First-principles data

RPBE run on K4Au7Ge2 [R-3m, no. 166], (0001)-oriented surface (remark: relaxed again to a volume 10% larger than its try's) finished: RPBE ΔE_ads(*H) = -0.04 eV
RPBE run on Zr2TiN [P6_3/mmc, no. 194], (10-10)-oriented surface, slab: large finished: RPBE ΔE_ads(*H) = -1.18 eV, adsorption energy of OH calculated with the RPBE functional = -2.338 eV, ΔE_H* − ΔE_OH* from RPBE = 1.15 eV
RPBE run on YPt5As [P4/mmm, no. 123], (001)-oriented surface finished: RPBE ΔE_ads(*H) = -0.29 eV, RPBE ΔE_ads(*O) = 1.78 eV, RPBE adsorption energy difference E_ads(H) − E_ads(O) = -2.07 eV
RPBE run on Sb5Se8 [F-43m, no. 216], (100)-oriented surface finished: RPBE ΔE_ads(*H) = -0.124 eV, adsorption energy of CO calculated with the RPBE functional = -0.02 eV, ΔE_H* − ΔE_CO* from RPBE = -0.11 eV
RPBE run on Co2O(PO4) [I4_1/amd, no. 141], (001)-oriented surface finished: RPBE ΔE_ads(*H) = -0.93 eV
RPBE run on Zr3As [P4_2/n, no. 86], (110)-oriented surface finished: RPBE ΔE_ads(*H) = -0.78 eV
RPBE run on Nb5Ga3 [I4/mcm, no. 140] finished: RPBE ΔE_ads(*H) = -1.03 eV
RPBE run on Ca3Cu4 [Immm, no. 71], (010)-oriented surface, slab: large finished: RPBE ΔE_ads(*H) = -0.21 eV, RPBE ΔE_ads(*S) = -2.54 eV, RPBE adsorption energy difference E_ads(H) − E_ads(S) = 2.33 eV
RPBE run on TbNb6Sn6 [P6/mmm, no. 191], (0001)-oriented surface finished: RPBE ΔE_ads(*H) = -0.91 eV, adsorption energy of OH calculated with the RPBE functional = -1.478 eV, ΔE_H* − ΔE_OH* from RPBE = 0.57 eV
RPBE run on PrPt4B [P6/mmm, no. 191], (10-12)-oriented surface, slab: large finished: RPBE ΔE_ads(*H) = -0.47 eV, RPBE ΔE_ads(*S) = -1.712 eV, RPBE adsorption energy difference E_ads(H) − E_ads(S) = 1.24 eV
RPBE run on MAX-phase Zr2InN, (0001)-oriented surface finished: RPBE ΔE_ads(*H) = -1.277 eV
RPBE run on LiY4Zn3 [I4/mmm, no. 139], (001)-oriented surface finished: RPBE ΔE_ads(*H) = -0.63 eV, RPBE ΔE_ads(*S) = -3.83 eV, RPBE adsorption energy difference E_ads(H) − E_ads(S) = 3.20 eV